r²SCAN gives FeNi8Pt2 (space group C2/m) a site moments (Fe) of 3.18 μB and a site moments (Pt) of 0.31 μB.
r²SCAN gives Sc4PtAu3 (space group Pmmm) a resistivity times mean free path along worst axis of 11.5 ×10⁻¹⁶ Ω m².
r²SCAN gives Na2PaTaN4 (space group P2/m) a mean Bader basin volume (Na) of 8.5 Å³, a mean Bader basin volume (Pa) of 16.4 Å³, a mean Bader basin volume (Ta) of 10.6 Å³ and a mean Bader basin volume (N) of 16.3 Å³.
r²SCAN predicts that TiTaMn2Ir2Al2 (space group P-4m2) has a formation energy of -0.7 eV/atom.
HSE06 predicts that Rb4ZnSb2 (space group R-3m) has a computed band gap of 1.4 eV.
r²SCAN gives MgCu3Al2 (space group P4/mmm) a unscreened plasma energy of free electrons of 7.03 eV, a least unscreened plasma energy over polarisations of 6.63 eV, a lowest plasmon of 15.25 eV, a plasmonic quality −ε1/ε2 at 633 nm of 0.45, a sunlight absorbed by an opaque piece of 27 % and a daylight through a 10 nm film of 13 %.
r²SCAN predicts that ZrAu2 (space group I4/mmm) has a log moment slope with log volume of 0.85 and a hydrostatic bulk modulus of 157 GPa.
r²SCAN predicts that Sc3Rh2In3 (space group P-62m) has a reflectance (450 nm) of 48 %, a reflectance (550 nm) of 52 %, a reflectance (633 nm) of 55 % and a reflectance (650 nm) of 58 %.
r²SCAN predicts that SrRhSi3 (space group I4mm) has a states at the Fermi level of 0.34 per eV per atom.
r²SCAN predicts that Ba2PN3 (space group Cmcm) has a distance to the next valence band of 0.01 eV.
r²SCAN gives LiVTe2 (space group C2/m) a magnetic moment of 0.5 μB/atom.
r²SCAN gives Au7GaGe2 (space group Cmmm) an electrons per atom (filled shells, Au 5d) of 9.7, a band centre from the Fermi level (filled shells, Au 5d) of -4.63 eV, an electrons per atom (filled shells, Ga 4s) of 1.4, a band centre from the Fermi level (filled shells, Ga 4s) of -6.66 eV, an electrons per atom (filled shells, Ga 4p) of 2.3 and a band centre from the Fermi level (filled shells, Ga 4p) of -4.68 eV.
r2SCAN+rVV10 predicts that Ba6PdP (space group C2/m) (remark: metallic, and in good metals electrons carry most of the heat) has a bulk over shear modulus of 1.67, a longitudinal sound speed of 2.37 km/s, a transverse sound speed of 1.37 km/s, a mean sound speed of 1.52 km/s, a Debye temperature of 121 K and a minimum lattice thermal conductivity of 0.20 W/(m K).
r²SCAN predicts that ScAuGe (space group P6_3mc) has a states at the Fermi level per eV per atom of its element (Sc 3d) of 0.33, a states at the Fermi level per eV per atom of its element (Au 5d) of 0.027, a states at the Fermi level per eV per atom of its element (Ge 4s) of 0.003 and a states at the Fermi level per eV per atom of its element (Ge 4p) of 0.036.
r2SCAN + SOC predicts that Rb2AgCl7 (space group C2/m) has a valence spin splitting of 0.00 meV, a valence spin splitting coefficient α of 0.00 eV Å, a conduction spin splitting of 0.00 meV and a conduction spin splitting coefficient α of 0.00 eV Å.
r²SCAN predicts that Sr3Au4In7 (space group C2/m) has a formation energy of -0.6 eV/atom.
r²SCAN gives CrFe2Ni5 (space group I4/mmm) a magnetic moment of 0.7 μB/atom.
r²SCAN gives ReN2 (rhenium dinitride) (space group P2_1/c) an interband onset of 0.65 eV, a sunlight absorbed by an opaque piece of 55 %, a daylight through a 10 nm film of 21 %, a width of hyperbolic range of 0.00 eV and a mean interband ε2 from 800 to 2500 nm of 4.3.
r²SCAN predicts that CuAu6Al (space group Cmmm) has a formation energy of -0.1 eV/atom.
r²SCAN gives Sc6Ge2AsTe3 (space group C2/m) a bulk modulus of 75 GPa.
r²SCAN predicts that Pt8Al2Ge (space group C2/m) has an electrons per atom (filled shells, Pt 5d) of 9.0, a band centre from the Fermi level (filled shells, Pt 5d) of -3.36 eV, an electrons per atom (filled shells, Al 3p) of 2.2, a band centre from the Fermi level (filled shells, Al 3p) of -4.70 eV, an electrons per atom (filled shells, Ge 4s) of 1.4 and a band centre from the Fermi level (filled shells, Ge 4s) of -10.31 eV.
r2SCAN+U predicts that Mg3Cr3O8 (space group R-3m) has a volume of 10 Å³/atom.
r2SCAN+rVV10 predicts that Rb3PaU2As6 (space group C2/m) has a nearest neighbours (U–As) of 2.83 Å, a nearest neighbours (Pa–As) of 2.85 Å and a nearest neighbours (Rb–As) of 3.51 Å.
r²SCAN predicts that Y2HfRh5Ga2 (space group P4/mbm) has an interband ε2 (0.5 eV) of 77, an interband ε2 (0.75 eV) of 47, an interband ε2 (1 eV) of 30, an interband ε2 (1.25 eV) of 22, an interband ε2 (1.5 eV) of 18 and an interband ε2 (2 eV) of 15.
r2SCAN+rVV10 gives CaScSb (space group I4/mmm) a bulk modulus of 54 GPa.
r2SCAN+rVV10 predicts that C7H6N2S3 (space group P21/c) has a mean Bader basin volume (C) of 9.8 Å³, a mean Bader basin volume (H) of 4.1 Å³, a mean Bader basin volume (N) of 16.0 Å³ and a mean Bader basin volume (S) of 26.6 Å³.
r2SCAN+U predicts that Fr2UBr6 (space group Fm-3m) has a magnetic moment of 0.2 μB/atom.
r²SCAN predicts that Ca5Zn6 (space group Cmmm) has a reflectance (450 nm) of 67 %, a reflectance (550 nm) of 70 %, a reflectance (633 nm) of 76 % and a reflectance (650 nm) of 77 %.
r²SCAN gives magnesite (MgCO3) (space group R-3c) a gap slope with pressure of 13.4 meV/GPa, a computed gap slope with log volume of -1.52 eV, a computed least direct gap slope with log volume of -0.07 eV and a hydrostatic bulk modulus of 113 GPa. Experimentally, it has a bulk modulus of 113.8 GPa (calcite type, 298 K, adiabatic, Hill average from measured single-crystal stiffnesses, ultrasonic pulse).
r²SCAN predicts that Ta3Ir4Zn (space group P4/mmm) has a unscreened plasma energy of free electrons of 6.68 eV, a least unscreened plasma energy over polarisations of 5.96 eV, a sunlight absorbed by an opaque piece of 40 %, a daylight through a 10 nm film of 20 %, a width of hyperbolic range of 0.00 eV and a mean interband ε2 from 800 to 2500 nm of 15.
r²SCAN predicts that GdCu2ScO2Se2 (space group P4mm) has a volume of 16 Å³/atom.
r²SCAN predicts that LuNiGe (space group Pnma) has a field gradient Vzz (Lu) of -3.04 ×10²¹ V/m², a field gradient's asymmetry (Lu) of 0.83, a quadrupole coupling size (Lu) of 256 MHz, a highest NQR line (Lu) of 50.9 MHz, a field gradient Vzz (Ni) of 2.87 ×10²¹ V/m² and a field gradient's asymmetry (Ni) of 0.75.